1. Pb2LuTaO6 (Fm-3m): HSE06 calculated minimum direct energy gap 3.49 eV